crystal  space group  system  method  remark  formation energy [eV]
SnGe3Te4  Pm  neutral point defect Te_Ge (site 2 of 3), relative to the pure elements, supercell of 32 atoms  HSE06  doubtful: it includes the strain energy of another functional's geometry  1.3
TiPt9Cu2  P4/mmm  neutral point defect Va_Pt (site 4 of 4), relative to the pure elements, supercell of 48 atoms  r²SCAN  -  1.6
MgZrTa2O8  P2  neutral H interstitial, 24-atom cell, from the pure elements  HSE06  doubtful: it includes the strain energy of another functional's geometry  2.2
K2VFCl4  P4/mmm  neutral point defect Va_K, relative to the pure elements, supercell of 32 atoms  r²SCAN  -  3.9
AuCuIn4  P4/mmm  neutral Au-on-Cu antisite, 24-atom cell, from the pure elements  PBEsol  -  -0.7
Mg2HgZn2Se5  Cm  neutral point defect O_i, relative to the pure elements, supercell of 30 atoms  SOGGA  doubtful: it includes the strain energy of another functional's geometry  -0.7
Ta2Mo2Se7Te  Pm  neutral Mo vacancy (next to 5 Se and 1 Te), 24-atom cell, from the pure elements  SevenNet-l3i5 (machine-learned potential)  doubtful: it includes the strain energy of another functional's geometry  2.9
TaNi3  P63/mmc  neutral point defect Va_Ta, nickel-rich, 24 atoms/cell  PBEsol  -  1.3
Ge3Si2C  P3m1  neutral point defect Ge_C, relative to the pure elements, supercell of 54 atoms  LDA  doubtful: it includes the strain energy of another functional's geometry  -2.7
ScHfTaO6  P42nm  neutral point defect Va_Hf, relative to the pure elements, supercell of 36 atoms  r²SCAN  -  17.8
Ca2Pt7CuP3  I-4m2  neutral point defect Va_Pt (site 2 of 4), relative to the pure elements, supercell of 26 atoms  PET-OMAD-S (machine-learned potential)  -  1.8
Ag6Cu5Al  Amm2  neutral point defect Va_Cu (next to 4 Ag and 8 Cu), relative to the pure elements, supercell of 36 atoms  MACE-MPA-0 (machine-learned potential)  -  0.6
Sc2Ga2GeO8  C2/m  neutral point defect Va_O (next to 2 Ga and 1 Ge), relative to the pure elements, supercell of 26 atoms  LDA  doubtful: it includes the strain energy of another functional's geometry  5.7
Ag2Cu7  P-31m  neutral point defect Va_Cu (next to 6 Ag and 6 Cu), silver-rich, 27 atoms/cell  PET-OMAD-S (machine-learned potential)  -  0.9
Mg3HfNi8  Cm  neutral point defect Va_Ni (site 2 of 4), relative to the pure elements, supercell of 36 atoms  r²SCAN  -  1.6
Na2In2SiS6  Cc  neutral point defect Va_Na (5-fold site), relative to the pure elements, supercell of 44 atoms  PET-OMat-S+D3(BJ) (machine-learned potential)  -  3.0